Computed values

Q: What does r²SCAN+U+rVV10 give for Al2MnI6Cl2 (space group C2/m)?
A: The Mn 3d orbital occupancy per atom is 5.2, the occupied Mn 3d band center relative to the valence band maximum is -3.88 eV, the Al 3p orbital occupancy per atom is 1.7, the I 5p orbital occupancy per atom is 5.3, the occupied I 5p band center relative to the valence band maximum is -1.56 eV and the Cl 3p orbital occupancy per atom is 5.5.

Task: estimate the r2SCAN result for ZnFeHf2 (space group P4/mmm).
Answer: ⟨ε_2^inter⟩ (800–2500 nm) 30

Q: What does r²SCAN+U give for Ti2Ce2SiO9 (space group C2/m)?
A: The net magnetic moment μ is 0.0 μB per atom.

Q: What does r²SCAN+U give for Fr3VCl6·4H2O (space group Immm)?
A: The electric field gradient V_zz at V is -7.75 ×10²¹ V/m², the vanadium electric field gradient (EFG) asymmetry parameter is 0.05, the unsigned quadrupole coupling constant (QCC) of V is 9.75 MHz, the highest ν_NQR(V) is 2.09 MHz, the electric field gradient V_zz at O is -14.2 ×10²¹ V/m² and the oxygen electric field gradient (EFG) asymmetry parameter is 0.53.

Q: What does r2SCAN give for C15 Rh2Y?
A: The real part of the dielectric function at 633 nm is -13 and the optical dielectric constant (imaginary part, 633 nm) is 25.

Q: What does r2SCAN give for PrLiGe (space group P-62m)?
A: The 11 component of the elastic stiffness tensor in Voigt notation is 94.3 GPa, the 12 component of the elastic stiffness tensor in Voigt notation is 31.2 GPa, the 13 component of the elastic stiffness tensor in Voigt notation is 35.5 GPa, the 33 component of the elastic stiffness tensor in Voigt notation is 120 GPa and the 44 component of the elastic stiffness tensor in Voigt notation is 51.9 GPa.

Q: What does r2SCAN give for Ac2LaCs3Te6 (space group C2/m)?
A: The r2SCAN E_g w/o SOC is 2.11 eV.

Q: What does r2SCAN give for TaMn12 (space group Fmm2)?
A: The magnetization is 0.16 T and the spin polarization at E_F is 3 %.